{"compound": "bare Ru(0001)", "system": "tris(acetylacetonato)rhodium adsorbed on a full inhibitor layer of aniline (bound by aniline → C6H6N* + ½ H2; 1.9 per nm²), 1.57 nm² cell, gas at 10 Pa", "method": "transition-state theory on r2SCAN+rVV10", "remark": "not checked against measurements; with estimated vibrations", "log10 θeq of the intact molecule at 250 °C, neglecting reactions": -6.0}
{"compound": "bare W(110) surface", "system": "MoCl5 adsorbed on a full inhibitor layer of FC6H4NH2 (bound by FC6H4NH2 → C6H5NF* + ½ H2; 2.7 per nm²), less one molecule per cell,, A = 1.48 nm², P = 10 Pa", "method": "transition-state theory on r2SCAN+rVV10", "remark": "not checked against measurements; with estimated vibrations", "log10 θeq of the intact molecule at 400 °C, neglecting reactions": 0.0}
{"compound": "amorphous HfO2 film surface with an areal OH density of 6.7/nm²", "system": "HfCl4 adsorbed on a full inhibitor layer of methanethiol (bound by MeSH + OH* → CH3S* + H2O; 3.3 per nm²), slab cell with a surface area of 1.19 nm²", "method": "transition-state theory on r2SCAN+rVV10", "remark": "not checked against measurements; one patch of a glass that a learned potential made; with estimated vibrations", "activation energy of non-dissociative desorption at 250 °C (Arrhenius) [eV]": 1.48, "lg(A/s⁻¹) for desorption of the undissociated molecule, T = 250 °C": 17.7, "150 °C rate constant for desorption as the intact molecule, as log10(k/s⁻¹)": 0.0, "250 °C rate constant for desorption as the intact molecule, as log10(k/s⁻¹)": 3.4, "350 °C rate constant for desorption as the intact molecule, as log10(k/s⁻¹)": 5.7}
{"compound": "bare Cu(111) surface", "system": "reaction Ru(EtCp)(dmpd) → C14H19Ru* + H* (by C-H scission; Ru(EtCp)(dmpd) = (2,4-dimethylpentadienyl)(ethylcyclopentadienyl)ruthenium) at a full inhibitor layer of 3-hexyne (bound by hexyne → C6H9* + ½ H2; 2.7 per nm²), less one molecule per cell,, A = 1.48 nm², P = 10 Pa", "method": "transition-state theory on optB88-vdW//r2SCAN+rVV10", "remark": "not checked against measurements; an unconfirmed saddle; the inhibitors move aside, over an unknown barrier; with estimated vibrations", "Arrhenius Ea of the reaction from the adsorbed state at 250 °C [eV]": 1.62, "log10[k(250 °C)/s⁻¹] for the adsorbed precursor state reacting": -1.5, "log10 of the rate constant of the reverse reaction in s⁻¹ at 250 °C": 6.6, "log10 of the reaction probability at 250 °C": -10.8}
{"compound": "clean TiN(100)", "system": "reaction Ru(tmm)(CO)3 → Ru(tmm)(CO)2* + CO* (Ru(tmm)(CO)3 = tricarbonyl(trimethylenemethane)ruthenium) at a full inhibitor layer of phenol (bound by phenol → C6H5O* + ½ H2; 5.6 per nm²), less one molecule per cell,, A = 1.78 nm², P = 10 Pa", "method": "transition-state theory on r2SCAN+rVV10", "remark": "not checked against measurements; from a constrained structure, not a true saddle; the final products' energy is unknown; with estimated vibrations", "log10 of the net rate per site in s⁻¹ at 150 °C, ignoring competing reactions": -44.7, "log10 of the net rate per site in s⁻¹ at 250 °C, ignoring competing reactions": -36.6, "log10 of the net rate per site in s⁻¹ at 350 °C, ignoring competing reactions": -31.1}
{"compound": "a-SiO2 (F coverage: 4.1 nm⁻²)", "system": "reaction RuCp2 → Ru(C5H5)* + C5H5* (opening one of the surface's Si-O bonds; RuCp2 = bis(cyclopentadienyl)ruthenium), slab cell with a surface area of 1.45 nm²", "method": "optB88-vdW//r2SCAN+rVV10", "remark": "r2SCAN+rVV10 missed its lab check on barriers; one patch of a glass that a learned potential made; the slab has a lower form", "barrier height measured from the adsorbed state [eV]": 3.25, "ΔETS (vs. separated reactants) [eV]": 2.44}